r2SCAN+rVV10 run on WMoTe4 in Cmm2, sheet, 3 layers finished: ionization potential = 4.98 eV
DFT (LDA) run on ZrRhCuSi₂ in I4̄m2 (remark: doubtful: it includes the strain energy of another functional's geometry) finished: formation energy = -0.79 eV/atom
PET-OMAD-S (machine-learned potential) run on Ta₂MoGa₂ in P4/mbm (remark: without LO-TO splitting) finished: highest zone-center phonon = 311 cm-1
hybrid DFT (HSE06) run on ordered In₀.₅Ga₀.₅As in R3̄m, B substituting for Ga, 1 in 7 finished: density of states within about 0.4 eV of the Fermi level = 0.263 states/eV per atom
r2SCAN+SOC run on LaPtGe₃ (110) surface in P2/m, 12.0 Å film finished: density of states within about 0.2 eV of the Fermi level = 0.347 states/eV per atom
hybrid DFT (HSE06) run on rutile SnO₂ (101) surface, 5.3 Å film finished: surface energy = 1.52 J/m2
HSEsol run on HfSnO₄, (001) surface slab, about 10 Å thick (on the ordered crystal's own axes), with S for the outermost O finished: electron affinity = 5.48 eV
optB88-vdW run on HfSnS₄ in P3m1, neutral vacant S site (site 4 of 8), 48-atom cell finished: calculated widest gap near the Fermi level = 0.538 eV, calculated gap between filled and empty levels = 0.538 eV
optB88-vdW run on Ba₃Au₄Cu₂ (010) surface in C2/m, 9.2 Å film finished: work function = 2.48 eV
WC run on La₄YCu₅ in P4/mmm finished: density of states within about 0.4 eV of the Fermi level = 1.014 states/eV per atom
r2SCANh run on ordered Ga₀.₈₇₅Al₀.₁₂₅As₀.₁₂₅Sb₀.₈₇₅ in R3m finished: calculated gap between filled and empty levels = 0.167 eV
r2SCAN+SOC run on IrAl3 in P63/mmc, Mo substituting for Ir, 12.5% Mo finished: density of states within about 0.4 eV of the Fermi level = 0.152 states/eV per atom
r2SCAN+SOC run on Pt₃Ga (101) surface in I4/mcm, 11.2 Å film finished: density of states within about 0.2 eV of the Fermi level = 0.620 states/eV per atom
HISS run on ZnWO4 in P21/c, (010) surface, 9.3 Å film (remark: doubtful: the cells may differ in a second way, such as a distortion that only some of them made, so their differences needn't come from the stated change) finished: calculated band gap = 5.32 eV
DFT (LDA) run on Sc3Zn7Ga2 in C2/m finished: density of states within about 0.4 eV of the Fermi level = 0.628 states/eV per atom
r2SCAN+rVV10 run on SrPbCdO₂Cl₂ in Cm, I substituting for Cl (next to 2 Cd and 2 Sr), 1 in 8 finished: substitution energy = 1.11 eV